Simulation summary

bare TiN(100), C atom (in C6H14N; bonded to H, N and 2 C; one of 2 alike) of the adsorbed product of the step SiH3(NiPr2) → SiH3* + NiPr2*, coverage 0.86 per nm² | r2SCAN on r2SCAN+rVV10 geometries (remark: the product may have lower forms; the hole is probably overscreened in this small cell) | Q_Bader of C (final state, incl. core-hole charge): -0.69 e | increase in the adsorbate's Bader electron population with the core hole (an overestimate of the charge transfer): 0.49